{"formula": "m-HfO2", "case": "H–W complex (H_i–W_Hf)", "xc": "DFT-HSE06", "E_bind for W_Hf^{••} + H_i^{•} ⇌ (W_Hf–H_i)^{•••} (energy released on pairing) [eV]": -0.28, "E_bind for W_Hf^{•} + H_i^{•} ⇌ (W_Hf–H_i)^{••} (energy released on pairing) [eV]": -0.11, "E_bind for W_Hf^{×} + H_i^{•} ⇌ (W_Hf–H_i)^{•} (energy released on pairing) [eV]": 0.11, "E_bind for W_Hf^{•} + H_i′ ⇌ (W_Hf–H_i)^{×} (energy released on pairing) [eV]": 1.30, "E_bind for W_Hf^{×} + H_i′ ⇌ (W_Hf–H_i)′ (energy released on pairing) [eV]": 0.08}